{"compound": "Hg4Se3S", "space_group": "P-43m", "method": "LDA", "HgSe–HgS mixing energy (F4̄3m endmembers as reference) [meV/atom]": 3.844}